DFT results

Task: estimate the r2SCAN result for La<sub>2</sub>BiInO<sub>7</sub> (space group Imma, No. 74).
Answer: electron effective mass 0.46 m_0

Task: estimate the r2SCAN result for Ag8AuIn2 (space group C2/m).
Answer: distance between the nearest silver and indium atoms 2.87 Å, minimum Ag–Ag interatomic distance 2.89 Å and distance between the nearest silver and gold atoms 2.89 Å

Q: What does r2SCAN give for V3W (space group Immm)?
A: The V<sub>zz</sub>(W) is 4.31 ×10²¹ V/m² and the asymmetry parameter η of the W EFG tensor is 0.90.

Task: estimate the r2SCAN + spin-orbit coupling result for CH<sub>4</sub>AgClN<sub>2</sub>S (space group Pbca, No. 61).
Answer: r2SCAN gap with SOC 3.08 eV